{"compound": "intermetallic ScFe₃", "space_group": "R-3m", "system": "neutral Fe vacancy defect (site 3 of 3), 36-atom simulation cell", "method": "PBEsol", "density of states within about 0.4 eV of the Fermi level [states/eV per atom]": 1.030, "spin polarisation near the Fermi level [%]": -6.12, "net spin moment of the cell [μB]": 36.84, "largest spin moment on one atom [μB]": 1.873}
{"compound": "beryllium lanthanum chromium sulfide (BeLa₃CrS₇)", "space_group": "P6₃", "system": "neutral La vacancy defect, 24-atom simulation cell", "method": "r2SCAN", "remark": "not the ground state", "mean outward shift of the defect site's first shell of neighbours [Å]": 0.099, "largest shift of a host atom [Å]": 0.503}